Ce2PuN4 [Pbam, #55] by r²SCAN -> d_NN(Ce–N) 2.24 Å, d_NN(Pu–N) 2.26 Å
Y2MgAg [P4/mmm, #123] by r²SCAN -> d_NN(Y–Ag) 3.21 Å, d_NN(Y–Mg) 3.21 Å
Ba2Pt2Sn [C2/c, #15] by r²SCAN -> d_NN(Pt–Sn) 2.76 Å, d_NN(Ba–Pt) 3.27 Å
C26H24CdF2N8O10 [P-1, #2] by r2SCAN+rVV10 -> d_NN(O–H) 0.97 Å, d_NN(N–H) 1.02 Å, d_NN(C–H) 1.08 Å, d_NN(C–O) 1.22 Å, d_NN(C–N) 1.32 Å, d_NN(C–F) 1.35 Å
GdAuGe [P63mc] by r²SCAN -> d_NN(Au–Ge) 2.61 Å, d_NN(Gd–Ge) 3.02 Å
TlMo3O8 [C2/m, #12] by r2SCAN+U -> d_NN(Mo–O) 1.72 Å, d_NN(Tl–O) 2.89 Å
BaAlSbS4 [P21/m, #11] by r2SCAN+rVV10 -> d_NN(Al–S) 2.18 Å, d_NN(Sb–S) 2.48 Å, d_NN(Ba–S) 3.05 Å
Sr2AuIn2 [C2/m, #12] by r²SCAN -> d_NN(Au–In) 2.82 Å, d_NN(Sr–Au) 3.35 Å, d_NN(Sr–In) 3.39 Å
NiCuSn [P42/mmc, #131] by r²SCAN -> d_NN(Ni–Cu) 2.51 Å, d_NN(Ni–Sn) 2.51 Å
Li2UTiS4 [P2/m, #10] by r²SCAN -> d_NN(Ti–S) 2.58 Å, d_NN(Li–S) 2.61 Å, d_NN(U–S) 2.68 Å
TaWNi14 [P4/mmm, #123] by r²SCAN -> closest Ni–Ni contact distance 2.46 Å, d_NN(W–Ni) 2.52 Å, d_NN(Ta–Ni) 2.53 Å
Tl2CaThTe4 [P2/m, #10] by r2SCAN+rVV10 -> d_NN(Th–Te) 3.10 Å, d_NN(Ca–Te) 3.18 Å, d_NN(Tl–Te) 3.41 Å
LaTaN3 [P21/c, #14] by r²SCAN -> closest N–N contact distance 1.46 Å, d_NN(Ta–N) 1.98 Å, d_NN(La–N) 2.47 Å
Y3NiRh2In3 [P-62m] by r²SCAN -> d_NN(Ni–In) 2.66 Å, d_NN(Rh–In) 2.87 Å, d_NN(Y–Rh) 2.96 Å
Ag4ZrF10 [I4/m] by r²SCAN -> d_NN(Zr–F) 2.13 Å, d_NN(Ag–F) 2.29 Å
Ca3GdTi4O12 [Pm, #6] by r2SCAN+U -> d_NN(Ti–O) 1.95 Å, d_NN(Gd–O) 2.31 Å, d_NN(Ca–O) 2.33 Å
Tl2Sr2US6 [C2/m] by r2SCAN+rVV10 -> d_NN(U–S) 2.56 Å, d_NN(Sr–S) 2.96 Å, d_NN(Tl–S) 3.09 Å
PdPt3Ge2 [Pmc21, #26] by r²SCAN -> d_NN(Pt–Ge) 2.40 Å, d_NN(Pd–Ge) 2.53 Å
LaAg4In2 [I4/mmm, #139] by r²SCAN -> closest Ag–Ag contact distance 2.77 Å, closest In–In contact distance 2.87 Å, d_NN(La–Ag) 3.15 Å
Pd2Pt3Au [C2/m, #12] by r²SCAN -> d_NN(Pd–Pt) 2.77 Å, closest Pt–Pt contact distance 2.77 Å, d_NN(Pd–Au) 2.78 Å
KBeF3 [P212121, #19] by r²SCAN -> d_NN(Be–F) 1.51 Å, d_NN(K–F) 2.61 Å
Ba2CaCu2CdO6 [P4/mmm] by r²SCAN -> d_NN(Cu–O) 1.93 Å, d_NN(Cd–O) 1.96 Å, d_NN(Ca–O) 2.48 Å, d_NN(Ba–O) 2.72 Å
Tl3CaPu2S6 [C2/m, #12] by r2SCAN+rVV10 -> d_NN(Pu–S) 2.73 Å, d_NN(Ca–S) 2.82 Å, d_NN(Tl–S) 3.18 Å
Zr2PdCu [Amm2, #38] by r²SCAN -> d_NN(Pd–Cu) 2.69 Å, d_NN(Zr–Cu) 2.78 Å, d_NN(Zr–Pd) 2.79 Å
HfZr2RhAu2Al3 [Amm2, #38] by r²SCAN -> d_NN(Au–Al) 2.61 Å, d_NN(Rh–Al) 2.61 Å, d_NN(Hf–Rh) 2.72 Å, d_NN(Zr–Rh) 2.77 Å
KTl3Br6 [P21/c, #14] by r2SCAN+rVV10 -> d_NN(Tl–Br) 2.75 Å, d_NN(K–Br) 3.18 Å
Zn5Ga7 [C2/m] by r²SCAN -> d_NN(Zn–Ga) 2.65 Å
Ru6Cu3Sb8 [P-3m1, #164] by r²SCAN -> d_NN(Ru–Sb) 2.55 Å, d_NN(Ru–Cu) 2.60 Å
BaPdSb [I41md, #109] by r2SCAN+rVV10 -> d_NN(Pd–Sb) 2.67 Å, d_NN(Ba–Pd) 3.51 Å
U3Ni4P4 [Immm] by r²SCAN -> d_NN(Ni–P) 2.19 Å, d_NN(U–Ni) 2.92 Å, d_NN(U–P) 2.94 Å
RbHgBeF6 [C2, #5] by r²SCAN -> d_NN(Be–F) 1.54 Å, d_NN(Hg–F) 1.99 Å, d_NN(Rb–F) 2.84 Å
LiTlSn2Br6 [R3, #146] by r2SCAN+rVV10 -> d_NN(Li–Br) 2.76 Å, d_NN(Sn–Br) 2.79 Å, d_NN(Tl–Br) 3.22 Å